With r2SCAN meta-GGA, we obtain for substitutional Co on Sc sites at the Al3Sc(111)/TiN(111) interface (Ti-terminated TiN) (one solute atom per 0.87 nm², with TiN strained -3.4% and -3.4% to fit a 1:4 surface-cell match at 0° rotation) (remark: not checked against measurements; an idealized interface, with no sites tried inside the TiN) a segregation energy at the most stable site, relative to a substitutional site in bulk Al3Sc (negative = favorable segregation) of -1.14 eV.
Calculations on W substituting for Al at the Σ3 (112)[1-10] symmetric tilt grain boundary in L12 Al3Sc (one solute atom per 1.64 nm²) with RPBE (remark: not checked against measurements; the solute relaxes over 1 Å off that site) yield a segregation energy at the most stable site, relative to a substitutional site in bulk Al3Sc (negative = favorable segregation) of -0.45 eV.